Simulation summary

La3Co2(CN)2N (space group I4/mmm, #139) was studied in DFT (r2SCAN), where its shear modulus of elasticity equals 86.0 GPa, its Young's modulus equals 221 GPa, its Poisson's ratio σ equals 0.28, its density equals 7.42 g/cc, its inverse volume compressibility equals 169 GPa and its elastic anisotropy (universal index) equals 0.54.
Within DFT (r2SCAN), WPd12In3 (space group P4/mmm) is found to have a shear modulus of elasticity of 66.2 GPa, a Young's modulus of 176 GPa, a Poisson's ratio σ of 0.33, a density of 11.9 g/cc, an inverse volume compressibility of 173 GPa and an elastic anisotropy (universal index) of 0.51.